Computed values

| Crystal | Case | Functional | Remark | Average reaction energy from zero to this coverage [eV] |
|---|---|---|---|---|
| initially bare rutile-phase GeO2(110) with O replaced by Br (2 Br per O) at an areal density of 5.6 O nm⁻² | reaction O(surface) + Br2(g) → 2 Br(surface) + 1/2 O2(g), 1.07 nm² cell | RPBE//r²SCAN+rVV10 | not checked against measurements; a rebuilt layer, which a real surface needn't reach; sensitive to the slab's thickness | 0.36 |